With rev-vdW-DF2, we obtain for the band of the O-H stretch of hydrogen-bonded OH bonded to Si (one mode per cell) at the reacting site after the step O-HfCl3* + MeOH → O-HfCl2(OMe)* + HCl (earlier: HfCl4 binds at O-H and loses Cl as HCl) on hydroxylated α-cristobalite SiO$_2$(101) (single silanols, 4.9 OH/nm²) (cell area 1.6 nm²) (remark: not checked against measurements; the product may have lower forms) an infrared intensity I$_⊥$ (per cell, field perpendicular to the surface plane) of 170 km/mol.